r2SCAN molecular dynamics predicts that the recoil ejection of SiBr from the surface of Si(100)-(2×1), with one H on each dimer atom, then modified (H replaced by Br: 3.4 per nm²) (kick along the outward normal to the group SiBr as a whole, which has 3 Si-Si bonds to the surface and whose Si lies 2.07 Å below the highest atom, 1.18 nm² cell at 0 K, one trajectory after a recoil of 19.03 eV) has a force pulling the SiBr back (at 72.38 fs) of 1.54 eV/Å, a force pulling the SiBr back (at 84.34 fs) of 1.27 eV/Å, a force pulling the SiBr back (at 96.88 fs) of 0.89 eV/Å, a force pulling the SiBr back (at 109.93 fs) of 0.50 eV/Å and a force pulling the SiBr back (at 123.13 fs) of 0.19 eV/Å.